{"formula": "Zr6RhPt", "sg": "R-3, no. 148", "xc": "r2SCAN meta-GGA", "volume [Å³ per atom]": 20.1}
{"formula": "KLYF", "sg": "P2_1/c, no. 14", "xc": "HSE06 hybrid DFT", "calculated least direct gap [eV]": 9.58, "calculated band gap with spin-orbit coupling [eV]": 9.56}
{"formula": "BaAg10In2", "sg": "Fmmm, no. 69", "xc": "r2SCAN meta-GGA", "colour CIELAB (L*)": 91, "colour CIELAB (a*)": 0.00, "colour CIELAB (b*)": 4, "colour CIELAB (C*)": 4}
{"formula": "Cs3BaPb2F9", "sg": "P-3m1", "xc": "r2SCAN + SOC", "valence spin splitting [meV]": 0.00, "valence spin splitting coefficient α [eV Å]": 0.00, "conduction spin splitting [meV]": 0.00, "conduction spin splitting coefficient α [eV Å]": 0.00}
{"formula": "KOsH2Cl8", "sg": "P-1", "xc": "r2SCAN+rVV10", "electrons per atom (filled shells, Cl 3p)": 5.3, "band centre from the valence band top (filled shells, Cl 3p) [eV]": -2.09}
{"formula": "BaIn2Se2S2", "sg": "Cccm, no. 66", "xc": "HSE06 hybrid DFT", "calculated band gap [eV]": 3.02}
{"formula": "Ba2Pd3Zn5", "sg": "Ibam", "xc": "r2SCAN meta-GGA", "mean Bader charge (Ba) [e]": 1.26, "mean Bader charge (Pd) [e]": -0.87, "mean Bader charge (Zn) [e]": 0.02}
{"formula": "SrNiAuGa2", "sg": "P4/nmm, no. 129", "xc": "r2SCAN meta-GGA", "electrons per atom (filled shells, Ni 3d)": 8.9, "band centre from the Fermi level (filled shells, Ni 3d) [eV]": -1.73, "electrons per atom (filled shells, Au 5d)": 9.6, "band centre from the Fermi level (filled shells, Au 5d) [eV]": -5.11, "electrons per atom (filled shells, Ga 4s)": 1.4, "band centre from the Fermi level (filled shells, Ga 4s) [eV]": -6.39}
{"formula": "GaSn5", "sg": "Cmmm", "xc": "r2SCAN meta-GGA", "colour CIELAB (L*)": 94, "colour CIELAB (a*)": -1, "colour CIELAB (b*)": -1, "colour CIELAB (C*)": 2}
{"formula": "K6AlP3", "sg": "P2_1/m, no. 11", "xc": "r2SCAN + SOC", "r2SCAN gap with the coupling [eV]": 1.05}
{"formula": "Sn3SbF9", "sg": "Pbcm, no. 57", "xc": "r2SCAN shifted to the HSE06 gap", "refractive index at long wavelengths": 1.78, "electronic permittivity": 3.16, "refractive index at 589 nm": 1.82, "birefringence at long wavelengths": 0.079, "birefringence at 589 nm": 0.095, "Abbe number": 23}
{"formula": "CrNi6Rh", "sg": "P-6m2", "xc": "r2SCAN meta-GGA", "interband ε2 (0.5 eV)": 125, "interband ε2 (0.75 eV)": 78, "interband ε2 (1 eV)": 63, "interband ε2 (1.25 eV)": 52, "interband ε2 (1.5 eV)": 34, "interband ε2 (2 eV)": 26}
{"formula": "RhZn15", "sg": "P-6m2, no. 187", "xc": "r2SCAN meta-GGA", "electrons per atom (filled shells, Rh 4d)": 8.9, "band centre from the Fermi level (filled shells, Rh 4d) [eV]": -2.43, "electrons per atom (filled shells, Zn 3d)": 10, "band centre from the Fermi level (filled shells, Zn 3d) [eV]": -7.95}
{"formula": "NaSmCl4", "sg": "P-1, no. 2", "xc": "r2SCAN+rVV10 shifted to the HSE06 gap", "refractive index at long wavelengths": 1.77, "electronic permittivity": 3.13, "refractive index at 589 nm": 1.80, "birefringence at long wavelengths": 0.034, "birefringence at 589 nm": 0.038, "Abbe number": 39}
{"formula": "dravite (NaMg3Al6Si6O18(BO3)3(OH)4)", "xc": "r2SCAN meta-GGA", "mean Bader basin volume (O) [Å³]": 14.7}
{"formula": "NaSr2AcO4", "sg": "P2/m, no. 10", "xc": "r2SCAN meta-GGA", "field gradient Vzz (Na) [×10²¹ V/m²]": -0.43, "field gradient's asymmetry (Na)": 0.05, "quadrupole coupling size (Na) [MHz]": 1.09, "highest NQR line (Na) [MHz]": 0.546, "field gradient Vzz (Ac) [×10²¹ V/m²]": -22.4, "field gradient's asymmetry (Ac)": 0.36}
{"formula": "Ti6Ni7Ga16", "sg": "Fm-3m, no. 225", "xc": "r2SCAN meta-GGA", "absorption of a small sphere in water (400 to 700 nm) [μm²/μm³]": 15, "absorption of a small sphere in water (700 to 1350 nm) [μm²/μm³]": 4.5}
{"formula": "C10H11N3O4", "sg": "P-1, no. 2", "xc": "r2SCAN+rVV10", "mean Bader charge (C) [e]": 0.57, "mean Bader charge (H) [e]": 0.22, "mean Bader charge (O) [e]": -1.25, "mean Bader charge (N) [e]": -1.05}
{"formula": "Sc2Rh12P7", "sg": "P-6, no. 174", "xc": "r2SCAN meta-GGA", "volume [Å³ per atom]": 14.1}
{"formula": "LiBaBS3", "sg": "P2_1/c, no. 14", "xc": "r2SCAN meta-GGA", "elastic constant (C44) [GPa]": 20.7, "elastic constant (C55) [GPa]": 19.7, "elastic constant (C66) [GPa]": 21.2, "elastic constant (C15) [GPa]": -4.1, "elastic constant (C25) [GPa]": 3.4, "elastic constant (C35) [GPa]": 10.1}
{"formula": "BaPb2Sn3Se6", "sg": "C2/m, no. 12", "xc": "r2SCAN+rVV10", "mean Bader charge (Ba) [e]": 1.41, "mean Bader charge (Pb) [e]": 0.91, "mean Bader charge (Sn) [e]": 0.94, "mean Bader charge (Se) [e]": -1.01}
{"formula": "CsMnICl2", "sg": "R-3m", "xc": "r2SCAN+U+rVV10", "sizes of spin moments (with spin-orbit coupling, Mn) [μB]": 4.44}
{"formula": "Cd5(AsO4)3Cl", "sg": "P6_3/m, no. 176", "xc": "r2SCAN meta-GGA", "field gradient Vzz (As) [×10²¹ V/m²]": -2.72, "field gradient's asymmetry (As)": 0.89, "quadrupole coupling size (As) [MHz]": 20.5, "highest NQR line (As) [MHz]": 11.5, "field gradient Vzz (Cl) [×10²¹ V/m²]": -14.0, "field gradient's asymmetry (Cl)": 0.00}
{"formula": "FrNaF2", "sg": "P4/nmm, no. 129", "xc": "r2SCAN meta-GGA", "electrons per atom (filled shells, F 2p)": 5.8, "band centre from the valence band top (filled shells, F 2p) [eV]": -0.79}